Calculated properties

[PBEsol on rescaled r2SCAN geometries] tantalum(IV) carbide (space group Fm-3m, no. 225), freestanding 1.79 nm (100) film, 8 atomic layers (remark: not checked against measurements): energy per atom relative to the bulk crystal at 0 K = 0.139 eV per atom, (E − E_bulk)/A at 0 K (A the nominal surface area) = 1.80 J/m²